{"compound": "WMoSSe3", "space_group": "P3m1", "system": "+2% biaxial strain in the (0001) plane", "method": "PBE+D3(BJ)", "lattice strain Δd/d_0 of the (0001) planes [%]": -0.743}
{"compound": "MoSnO4", "space_group": "Cmmm, No. 65", "system": "under biaxial strain of +1% in the (001) plane", "method": "GGA-PBE", "a [Å]": 6.804, "lattice constant b [Å]": 6.824, "c [Å]": 3.201, "mass per unit volume [g/cm³]": 6.226, "nearest-neighbor distance averaged over all atoms [Å]": 2.056, "minimum distance from Sn to its nearest neighbors [Å]": 2.100}
{"compound": "NbWS4", "system": "sheet, +1.6% biaxial strain in its plane", "method": "r²SCAN", "softest optical mode frequency at q = 0 (negative if unstable) [1/cm]": 132.3}
{"compound": "Mg2Cd4S5Te", "space_group": "P3m1, No. 156", "method": "GGA-PBE", "softest optical mode frequency at q = 0 (negative if unstable) [1/cm]": 25.55}